## Sr6HfO8 in Fm-3m
r²SCAN results
shear modulus: 59.1 GPa
Young's modulus: 146 GPa
Poisson ratio: 0.24
density: 5.31 g/cm³
hydrostatic bulk modulus: 93.7 GPa
universal anisotropy index: 0.01

## Sm3CuSiS7 in P63
r²SCAN results
shear modulus: 39.2 GPa
Young's modulus: 100 GPa
Poisson ratio: 0.27
density: 5.06 g/cm³
hydrostatic bulk modulus: 73.9 GPa
universal anisotropy index: 0.11
lab value: density 5.143 g/cm³ (hexagonal, calculated from X-ray cell)

## Sc2Pd4In3 in P-3m1
r²SCAN results
shear modulus: 27.7 GPa
Young's modulus: 77.0 GPa
Poisson ratio: 0.39
density: 8.77 g/cm³
hydrostatic bulk modulus: 116 GPa
universal anisotropy index: 7.0

## CrSi<sub>4</sub>P<sub>4</sub> in P1
r²SCAN results
shear modulus: 75.0 GPa
Young's modulus: 180 GPa
Poisson ratio: 0.20
density: 3.11 g/cm³
hydrostatic bulk modulus: 99.9 GPa
universal anisotropy index: 0.55